First-principles data

With PBEsol ΔSCF on r2SCAN+rVV10 geometries, we obtain for a surface Hf atom (bonded to 4 O and 2 F; 3.4 Å below the surface's top heavy atom) of non-crystalline HfO2 carrying 6.7 fluorine atoms per nm² of surface (remark: its lab check passed, but had no case like this; one small patch, and a learned potential made the glass; the surface is metastable, as it has a lower form; its calibration, in a metal, may not carry over; less sure for a transition metal in a compound) a Hf 4f7/2 ionization potential (IP, relative to vacuum, aligned to one experimental line) of 22.39 eV.